Task: estimate the transition-state theory on r2SCAN+rVV10 result for the ligand transfer O* + PCl3 → O-PCl2* + Cl*, which hands Cl to a top Hf atom (originally bonded to 6 O) on clean (-111)-oriented slab of monoclinic HfO<sub>2</sub> (periodic surface cell, 1.31 nm² in area) (remark: not checked against measurements; the ligand ends on another atom).
Answer: log10 of the rate constant of crossing the barrier in s⁻¹ (from the adsorbed state, 150 °C) 12.0, log10 of the rate constant of crossing the barrier in s⁻¹ (from the adsorbed state, 250 °C) 12.1 and log10 of the rate constant of crossing the barrier in s⁻¹ (from the adsorbed state, 350 °C) 12.2

Task: estimate the PBEsol ΔSCF on r2SCAN geometries result for a pair made of Ga-site Al and an O self-interstitial in IGZO [P2/m, No. 10] (Ga and Zn ordered in rows, charge 0, on the O site with 1 Ga at 1.94 Å and 3 In at 2.21 to 2.23 Å, atom: O with 1 O at 1.45 Å, 1 Al at 1.83 Å and 1 In at 2.19 Å, part of the defect) (remark: such values missed their lab check).
Answer: core-level O 1s binding-energy shift (relative to the mean over O's sites in the perfect crystal) 1.63 eV

Q: What does transition-state theory on optB88-vdW//r2SCAN+rVV10 give for the reaction Hf(NEtMe)4 → Hf(NEtMe)3* + NEtMe* (with further changes of bonds, opening one of the surface's Si-O bonds; Hf(NEtMe)4 = tetrakis(ethylmethylamido)hafnium) on dehydrated a-SiO<sub>2</sub> (1.4 free OH nm⁻², strained and exposed Si) (1.45 nm² periodic slab, gas held at 10 Pa) (remark: r2SCAN+rVV10 missed its lab check on sticking probabilities; a higher saddle may lie on the way; an upper limit; no saddle was found; one patch of a glass that a learned potential made; the slab has a lower form)?
A: The log10 of the reaction probability per collision (250 °C) is 0.0.

Task: estimate the r2SCAN+rVV10 result for H/Si(111), coverage 5.2 H nm⁻², adsorbed on the clean 2×2 adatom/rest-atom reconstruction (periodic surface cell, 1.53 nm² in area) (remark: a rebuilt layer, which a real surface needn't reach; this method missed its lab check on level shifts).
Answer: shift of the vacuum level from the unmodified surface (against the potential deep in the slab) -0.12 eV

Q: What does a mean-field microkinetic model on RPBE//rev-vdW-DF2 (worse than guessing on published processes) give for thermal (plasma-free) ALD of Ru on Ru(0001), Ru(dmbd)(CO)<sub>3</sub> + O<sub>2</sub> chemistry (doses: 10 Pa for 2 s then 100 Pa for 10 s, with 5 s purges, dmbd: 2,3-dimethylbutadiene) (remark: this model missed its lab check; the model has no sink for the precursor's carbon, so any that stays limits growth; no growth of Ru, with solid C favoured; that may be false, as this functional puts deposition too far uphill)?
A: The net Ru growth per cycle (100 °C) is 0.00 atoms/nm².